Computed values

At the one-shot HSE06 on r2SCAN+rVV10 orbitals and geometries level, a free-standing (111) slab of monoclinic (P21/c) ZrO₂ with 6 cation layers (bare, doped with 2 La for Zr and 1 O vacancy per 49 Å² cell, dopants in the second cation layer) (remark: the same calculation in r2SCAN+rVV10 missed its lab check) shows a segregation energy from the film's middle (negative if favorable) of -0.706 eV per La.
According to HSE06 on r2SCAN geometries, N_i at the Si-terminated core of the 90° Shockley partial of a basal-plane dislocation in SiC (space group P6₃mc) (4H polytype, Burgers vector 1/3⟨1-100⟩, line along ⟨11-20⟩, glide plane (0001), core structure: glide set, with the double-period reconstruction, one defect per 12.3 Å of line) (remark: not checked against measurements) has a most stable charge state (at the core, Fermi level at mid-gap) of 1 e, a most stable charge state (in the bulk, Fermi level at mid-gap) of 0.00 e, a transition level above the bulk valence band (+2/+1, at the core) of 0.65 eV, a transition level above the bulk valence band (+1/-1, at the core) of 1.96 eV, a transition level above the bulk valence band (+3/+1, in the bulk) of 0.67 eV and a transition level above the bulk valence band (+1/0, in the bulk) of 0.96 eV.
At the PBEsol level, Pd hopping between interstitial positions in tetragonal GeO₂ (path: the lowest for long-range travel along one line, charge +2) (remark: not checked against measurements) shows a lowest principal value of the saddle's elastic dipole less the ground state's orientation average (positive if it expands the crystal) of -2.9 eV, a middle principal value of the saddle's elastic dipole less the ground state's orientation average (positive if it expands the crystal) of 0.4 eV and a highest principal value of the saddle's elastic dipole less the ground state's orientation average (positive if it expands the crystal) of 0.4 eV.
According to harmonic transition-state theory on rev-vdW-DF2, CF₃CO* dissociation to CCF₃* + O* on O/Ir(111) with an initial coverage of 5.8 O atoms/nm² (1.03 nm² cell) (remark: this method missed its lab check on clean surfaces' barriers; the barrier may be too high, as the path starts above the reactants' lowest state) has a log10 of the forward rate constant in s⁻¹ (200 °C) of -6.9, a log10 of the forward rate constant in s⁻¹ (300 °C) of -3.4, a log10 of the forward rate constant in s⁻¹ (400 °C) of -1.0 and a log10 of the backward rate constant in s⁻¹ (300 °C, per site at unit coverages) of -1.8.
At the level of a mean-field microkinetic model on RPBE//rev-vdW-DF2 (worse than guessing on published processes), thermally activated ALD of MoSi₂ on the silicon-terminated (101̄1) plane of its hexagonal form, dosing MoO₂Br₂ and then SiH₂I₂ (doses: 10 Pa for 2 s then 100 Pa for 10 s, with 5 s purges) (remark: this model missed its lab check; some by-products' volatility is assumed; saturation is unsure, as dense layers rebuild the surface; no growth of MoSi2, with solid SiO2 favoured; that may be false, as this functional puts deposition too far uphill) shows a net Mo growth per cycle (400 °C) of 0.00 atoms/nm² and a net Si growth per cycle (400 °C) of 0.00 atoms/nm².
At the r2SCAN level, a vacancy of O next to interstitial H in monoclinic HfO2 (space group P21/c) (on the O site with 3 Hf neighbours at a mean 2.08 Å, net spin 1 μB at charge +2 and 0 μB at charge +1, in a metastable form at charge +1) (remark: one charge is never the lowest (negative U); the pair isn't bound at some charges; such values missed their lab check) shows a relaxation energy (charge +2, from the geometry of charge +1) of 1.01 eV, a Huang Rhys factor (charge +2, from the geometry of charge +1) of 33, an effective phonon energy (charge +2, along the +2/+1 configuration coordinate) of 24 meV, a relaxation energy (charge +1, from the geometry of charge +2) of 0.92 eV, a Huang Rhys factor (charge +1, from the geometry of charge +2) of 31 and an effective phonon energy (charge +1, along the +2/+1 configuration coordinate) of 23 meV.
At the HSE06 on r2SCAN+rVV10 geometries level, a two-layer SnSSe on HfSe₂ heterostructure in the AbC AcB stacking, with Se-Sn-S sequence from the bottom in the top layer (sites lettered from the bottom, anions in capitals, strained to a common lattice) (remark: not checked against measurements) shows a calculated band gap of 1.2 eV.
According to r2SCAN+rVV10 with HSE06 band edges, K on the Cd site in Mg₃CdTe₄ (space group P4̄3m) (an ordered alloy) (remark: a further charge may be stable; this method missed its lab check) has a highest stable charge of 0.00 e and a lowest stable charge of -1 e.
At the ωB97X-D3(BJ) level, the reactant complex of the gas-phase abstraction Nb((CH3)3CN)(N(CH3)2)3 + CH3 → Nb((CH3)3CN)(CH3NCH2)(N(CH3)2)2 + CH4 (doublet) shows a C-H distance (bond that the reaction breaks) of 1.10 Å, a C-H Mayer bond order (bond that the reaction breaks) of 0.95, a C-H distance (bond that the reaction forms) of 3.12 Å and a C-H Mayer bond order (bond that the reaction forms) of 0.00.
At the ωB97X-D3(BJ) level, the gas-phase reaction ZnCl₂ + (CH₃)₂NNH₂ → Zn(CH₃N(CH₃)NH)Cl + HCl shows a reaction entropy at 298 K and 1 bar of -2.1 J/(mol K) and a zero-point contribution to the reaction enthalpy of -15.1 kJ/mol.
According to DD-PBE0 on HSE06 geometries, a Mg–Fe defect pair (Mg_Ga–Fe_Ga) in hexagonal GaN (charge -1, spin 5/2, about Cs symmetry, nucleus: Fe with 4 N at 1.92 to 1.98 Å, part of the defect and with the most spin) has a net spin on the atom (in its Voronoi cell) of 4.052 electrons.
At the r2SCAN level, vanadium (V, which isn't a vacancy) on Ta's site in Ta3N5 (space group Cmcm) (on the 8f site with 6 N neighbours at a mean 2.09 Å) shows a distance from the V atom to its nearest neighbour, N (charge +4) of 1.79 Å, a displacement of the V atom from the lattice site (charge +4) of 0.33 Å, a distance from the V atom to its nearest neighbour, N (charge -1) of 1.86 Å, a displacement of the V atom from the lattice site (charge -1) of 0.13 Å, a distance from the V atom to its nearest neighbour, N (charge -2) of 1.99 Å and a displacement of the V atom from the lattice site (charge -2) of 0.09 Å.
At the RPBE//r2SCAN+rVV10 level, the ligand transfer F* + GaCl3 → Cl* + GaFCl2, which hands Cl to a top Zn atom (originally bonded to 5 F) on ZnF2(110) (1.65 nm² cell) (remark: r2SCAN+rVV10 missed its lab check on barriers; no saddle was found) shows an activation barrier (from the adsorbed state) of 0.55 eV.
At the HSE06-D3(BJ)//r2SCAN+rVV10 level, the etch step (*N)2(*NH)Ti(NH2) + HCl(g) → (*N)2(*NH)TiCl + NH3(g) (HCl replacing NH2; Ti in place of the reacting Si atom) on β-Si₃N₄(0001) (NH₂: 6.0 nm⁻², NH: 6.0 nm⁻²) (1.50 nm² cell) (remark: r2SCAN+rVV10 missed its lab check on barriers; a higher saddle may lie on the way; the saddle covers only a later part of the step; the saddle covers only part of the step) shows a reverse barrier (from the adsorbed products) of 0.18 eV.
According to harmonic transition-state theory on rev-vdW-DF2, the reaction Si3H8* → SiH3SiH2* + SiH3* on Ni-terminated δ-Ni2Si(100) (axes b < a < c) precovered with 13.4 Si per nm² (1.05 nm² cell) (remark: this method missed its lab check on clean surfaces' barriers; the surface itself rearranges) has a log10 of the forward rate constant in s⁻¹ (200 °C) of 5.5, a log10 of the forward rate constant in s⁻¹ (300 °C) of 6.6, a log10 of the forward rate constant in s⁻¹ (400 °C) of 7.4, a log10 of the backward rate constant in s⁻¹ (300 °C, per site at unit coverages) of -6.0 and a log10 of the reaction probability per collision from the gas (300 °C) of -4.8.
According to r2SCAN, a Ga atom (bonded to 4 O; 3.78 Å from the defect) at interstitial H (charge -1; as H on metal; nearest metals In at 1.9 Å, Ga at 1.9 Å, Zn at 2.0 Å, Ga at 3.1 Å and Ga at 3.3 Å) in amorphous InGaZnO_x (In/Ga/Zn molar ratio 1/3/2) (remark: such values missed their lab check; a learned potential made the glass; usually not the lowest form at this charge) has a quadrupole coupling C_Q of ⁷¹Ga of -22.7 MHz and a field-gradient asymmetry η of 0.66.